{"compound": "β-Si3N4(0001) with NH2 and NH coverages of 6.0 and 6.0 nm⁻²", "system": "etch step (*N)SiF3 + H(g) → *N• + SiHF3(g) (H• breaking the last Si-N back bond, from the Si side; once the site has reacted with 2 HF), A_cell = 1.50 nm²", "method": "r²SCAN+rVV10", "vibrational zero-point correction to ΔE_ads of the unreacted molecule [eV]": 0.06, "ΔE_ZPE (separated reactants → separated products) [eV]": 0.16}